| crystal | case | theory | mean number of bonds to the surface [per molecule] | mean bond length from the molecule's O to the surface's Cu [Å] |
|---|---|---|---|---|
| pristine (100) facet of Cu | ordered monolayer of the phosphonic acid C6H7O3P (R-PO(OH)2 → RPO3* + H2, R = phenyl), areal density 5.26 nm⁻², 2-molecule supercell | rev-vdW-DF2 | 4 | 1.96 |